{"compound": "F5Hg4Sb", "space_group": "C2, #5", "method": "HSE06", "theoretical band gap [eV]": 1.31}
{"compound": "GeIn2Li2Se6", "space_group": "Cc, #9", "method": "r²SCAN+rVV10", "electron band mass [m_0]": 0.35}
{"compound": "Ga3IrS2Te", "space_group": "Cm, #8", "method": "r2SCAN", "ε_∞": 11.87}
{"compound": "Br6Li2Pd", "space_group": "P-31m, #162", "method": "r2SCAN", "V_zz(Br) [10²¹ V/m²]": 54.59, "asymmetry parameter of the electric field gradient at the bromine site": 0.09, "NQR transition frequency ν(⁷⁹Br) [MHz]": 204.0, "⁷⁹Br quadrupolar coupling constant C_Q [MHz]": 407.5}
{"compound": "In9KNi2", "space_group": "P6/mmm, #191", "method": "PBEsol", "formation energy from the elements [eV atom⁻¹]": -0.15}
{"compound": "AuBaGe", "space_group": "P6_3/mmc, #194", "method": "r²SCAN+rVV10", "average volume per atom [A^3/atom]": 27.7}
{"compound": "NaBaCuO3", "space_group": "Cmcm", "method": "r²SCAN+rVV10 with independent particles and HSE06's gap", "electronic contribution to the relative permittivity at the independent-particle level": 5.84, "difference in optical absorption threshold between polarizations [eV]": 0.10, "theoretical maximum solar cell efficiency for a film 500 nm thick [%]": 26.4, "α(589 nm) [per μm]": 22.08}
{"compound": "Ga2GeMgN4", "space_group": "I-42m, #121", "method": "a calculation of effective masses (r²SCAN on HSE06's structure, without spin-orbit coupling)", "m_h* along the lightest direction [m_0]": 1.05, "hole effective mass in the heaviest direction [m_0]": 1.15, "vertical energy spacing from the valence band edge to the next band below [eV]": 0.06, "minimum energy separation to the next conduction band for states near the CBM [eV]": 1.13, "closest approach in energy of the top valence band to the next lower band around the VBM [eV]": 0.00}
{"compound": "pyrochlore In2Mn2O7", "method": "r2SCAN", "largest local moment [μ_B]": 2.55, "volume magnetization μ_0M [T]": 0.61, "FM stabilisation energy against the most favourable competing order [meV per magnetic atom]": 13}
{"compound": "SiN", "space_group": "Pbca", "method": "r2SCAN", "hole effective mass in the heaviest direction [m_0]": 0.90, "vertical energy spacing from the valence band edge to the next band below [eV]": 1.01, "minimum energy separation to the next conduction band for states near the CBM [eV]": 0.14, "closest approach in energy of the top valence band to the next lower band around the VBM [eV]": 0.94, "energy of the lowest opposite-spin conduction state above the conduction band minimum [eV]": 0.00, "depth of the highest opposite-spin valence state below the valence band maximum [eV]": 0.00}
{"compound": "rhombohedral CoLa2MnO6", "method": "r²SCAN+U", "calculated density [g/cm³]": 6.86}
{"compound": "N2NiZr2", "space_group": "I4/mmm, #139", "method": "r2SCAN", "calculated density [g/cm³]": 7.41, "cohesive energy (E_coh) [eV atom⁻¹]": 6.68, "N(E_F) [per eV per atom]": 0.40}
{"compound": "AsPS3", "space_group": "R3m", "method": "r²SCAN+rVV10 with independent particles and HSE06's gap", "electronic contribution to the relative permittivity at the independent-particle level": 24.42, "difference in optical absorption threshold between polarizations [eV]": 0.00, "α(589 nm) [per μm]": 52.57}
{"compound": "F6MgPt", "space_group": "R-3, #148", "method": "r2SCAN", "formation energy from the elements [eV atom⁻¹]": -2.42}
{"compound": "AgAl8Cd", "space_group": "R3m, #160", "method": "PBEsol", "formation energy from the elements [eV atom⁻¹]": 0.00}
{"compound": "Ga4P4S13Se3", "space_group": "P1, #1", "method": "HSE06+D3", "theoretical minimum direct energy gap [eV]": 2.95, "calculated density [g/cm³]": 3.22}
{"compound": "Nb6GeSb", "space_group": "Pm-3", "system": "(210) surface", "method": "r2SCAN", "E_surf [J/m^2]": 2.09}
{"compound": "NbO3Ra", "space_group": "R-3m, #166", "method": "isotropic Eliashberg theory in PBEsol", "isotropic Migdal–Eliashberg critical temperature [K]": 0.0}
{"compound": "PaRe2", "space_group": "I4_1/amd, #141", "method": "PET-OMat", "isochore slope dP/dT at 300 K computed with a machine-learned force field [MPa/K]": 2.34}
{"compound": "AsPtSb", "space_group": "P2_13, #198", "method": "HSE06", "theoretical band gap [eV]": 0.35}
{"compound": "NdBiO4", "space_group": "C2/c", "method": "r2SCAN", "ε_∞": 5.22, "lowest zone-centre optical mode frequency [1/cm]": 93, "maximum zone-center phonon frequency with LO-TO splitting [1/cm]": 647, "mean polar phonon frequency [1/cm]": 185}
{"compound": "B-Nb2O5", "space_group": "C2/c", "method": "r2SCAN", "calculated density [g/cm³]": 5.22, "energy above the convex hull of competing phases [meV/atom]": -75, "cohesive energy (E_coh) [eV atom⁻¹]": 6.76, "measured": "density 5.29 g/cm³ (B, X-ray); Nb2O5 (phase not stated): cohesive energy 6.79 eV per atom"}
{"compound": "rutile IrO2", "method": "PBEsol", "formation energy from the elements [eV atom⁻¹]": -0.88, "measured": "formation enthalpy -57.7 kcal/mol (TiO2 type, 298 K)"}
{"compound": "Li5BCH2", "space_group": "P-6m2, #187", "method": "PBEsol", "bulk resistivity at room temperature [μΩ cm]": 21.2}
{"compound": "Cs2Ge3O9Ti", "space_group": "P6_3/m, #176", "system": "gap: G0W0", "method": "the Bethe-Salpeter equation (on r²SCAN's bands, from G0W0's gap)", "theoretical first bright exciton energy (based on the G0W0 gap) [eV]": 4.63}
{"compound": "KO6SbW", "space_group": "Imma, #74", "method": "r2SCAN", "calculated density [g/cm³]": 5.43, "energy above the convex hull of competing phases [meV/atom]": 14, "cohesive energy (E_coh) [eV atom⁻¹]": 5.21, "measured": "KO6SbW (pyrochlore-related, Fd-3m): density 5.4886 g/cm³ (powder, calculated from X-ray cell)"}
{"compound": "H4O6TiV", "space_group": "C2, #5", "method": "r²SCAN+rVV10", "calculated density [g/cm³]": 3.26, "energy above the convex hull of competing phases [meV/atom]": 36, "cohesive energy (E_coh) [eV atom⁻¹]": 5.04}
{"compound": "Br3INb2S4", "space_group": "Cm, #8", "method": "r²SCAN+D4", "calculated density [g/cm³]": 4.53}
{"compound": "BeI4In2", "space_group": "P2_1, #4", "method": "r²SCAN+rVV10", "calculated density [g/cm³]": 4.90, "cohesive energy (E_coh) [eV atom⁻¹]": 2.71}
{"compound": "Br4K3Rb", "space_group": "Pm-3m, #221", "method": "r²SCAN+rVV10", "calculated density [g/cm³]": 2.98, "energy above the convex hull of competing phases [meV/atom]": 8, "cohesive energy (E_coh) [eV atom⁻¹]": 3.16}
{"compound": "TiP-type HfP", "method": "phonons alone in PBEsol, at 300 K", "electron mean free path λ (300 K) [nm]": 12.1}
{"compound": "AlBe4NaP4", "space_group": "I-4m2, #119", "method": "r²SCAN+rVV10", "calculated density [g/cm³]": 2.21, "energy above the convex hull of competing phases [meV/atom]": 89, "cohesive energy (E_coh) [eV atom⁻¹]": 3.88}